DFT results

According to HISS, missing N atom near the interface of a SiO2 film on GaN(1-100) (1.7 Å into the GaN from interface 1, total charge +1, reaction: the N vacancy + H2 → 2 H on its cations) (remark: one path at one site in one model; may include a change elsewhere in the stack; not checked against measurements) has a forward reaction barrier of 0.15 eV, a reverse barrier of 1.82 eV and a reaction energy ΔEr (EFS − EIS) of -1.67 eV.
At the rev-vdW-DF2 level, the hexagonal MoSi2(10-11) surface (Si-terminated) containing one Pt-on-Mo point defect at a depth of 1.2 Å shows a Pt z-coordinate relative to the top atoms of the clean slab (positive towards vacuum) of -1.35 Å, a Pt off-centering distance of 0.21 Å, a distance from the platinum atom to its nearest silicon neighbor of 2.47 Å, a Bader charge of the platinum atom of -1.19 e and a largest shift in a host atom's position of 1.06 Å.
At the r²SCAN+rVV10 on r²SCAN geometries level, the recoil ejection of Al from the surface of clean Al(111) + 1.2 O/nm² (Al kicked along the outward surface normal, bonded to the surface by 9 Al-Al and 1 Al-O bonds, 0.76 Å beneath the topmost atom, 0.83 nm² supercell, T = 0 K) (remark: the same calculation in r2SCAN missed its lab check on differences between elements' cohesive energies) shows an energy to remove a neutral Al atom to infinity without relaxation of 5.11 eV.
According to transition-state theory on PBE0-D3(BJ), the gas-phase reaction AlMeCl2 + HF → AlFCl2 + CH4 (remark: not checked against measurements; the reactants first form a complex; the barrier from the reactants' complex may be much higher) has a lg(k′/s⁻¹) at 200 °C and 100 Pa coreactant partial pressure, pseudo-first-order of 4.5, a lg(k′/s⁻¹) at 300 °C and 100 Pa coreactant partial pressure, pseudo-first-order of 4.1 and a lg(k′/s⁻¹) at 400 °C and 100 Pa coreactant partial pressure, pseudo-first-order of 3.9.